First-principles data

* amorphous InGaZnO4 generated with a cooling rate of 3 K/ps, In atom (bonded to 5 O; 2.48 Å from the defect) at interstitial H (charge +1; as a hydroxyl; nearest metals Zn at 2.4 Å, Zn at 2.4 Å, In at 2.5 Å, Ga at 2.6 Å and Ga at 2.9 Å): LAK on r²SCAN geometries (remark: such values missed their lab check, which had only other elements; a learned potential made the glass; includes a lasting rearrangement of the glass) quadrupole coupling C_Q of ¹¹⁵In 228 MHz